Calculated properties

* Li4Ca3Si2N6 (C2/m): r²SCAN+rVV10 density 2.88 g/cc, ΔE vs. competing phases 8 meV/atom, E_coh 4.63 eV per atom
* Cs2As6Te (Cm): r²SCAN+rVV10 magnetization M 0.00 μB/atom
* Zn8Al8BiAs7S8 (R3m): r²SCANh calculated SOC-corrected band gap 1.16 eV, density 4.13 g/cc, ΔE vs. competing phases 31 meV/atom
* InTaSe2 (P-6m2): r²SCAN+rVV10 E_form -0.74 eV per atom